First-principles data

With PBEsol, we obtain for the $\mathrm{Se_{Sb}}$ defect in InAlPSb [R3m, No. 160] (1/7 substitution) (remark: doubtful) a DOS within ~0.4 eV of E$_{F}$ of 0.158 states/eV per atom.

Calculations on a (100) surface slab of indium bismuthide (InBi) (thickness of about 12 Å, with substitution of the outermost Bi by As) with WC (remark: doubtful) yield a DOS within ~0.2 eV of E$_{F}$ of 0.282 states/eV per atom.